Calculated properties

With r²SCAN+rVV10, we obtain for TiN(100)/1L PtS₂ an unrelaxed work of separation W_sep of 1.364 J m⁻², an interlayer distance of 2.571 Å, a contact work function of 2.847 eV and a sheet-induced vacuum level shift of 2.073 eV.